Task: estimate the r2SCAN+rVV10 result for the ligand transfer O* + CCl4 → O-CCl3* + Cl*, which hands Cl to a top Si atom (originally bonded to 4 O) on a-SiO2 carrying 1.4 free OH nm⁻² (surface area of 1.45 nm² per cell) (remark: one patch of a glass that a learned potential made; the saddle may be that of another motion; the site is in a strained three-membered ring; the surface is metastable, as it has a lower form).
Answer: Cl-Si separation at the saddle point (bond formed in the reaction) 2.18 angstrom, C-O separation at the saddle point (bond formed in the reaction) 2.98 angstrom, interatomic C-Cl distance in the activated complex (bond cleaved by the reaction) 3.46 angstrom and ω_imag at the TS, lower bound on its absolute value 41 cm-1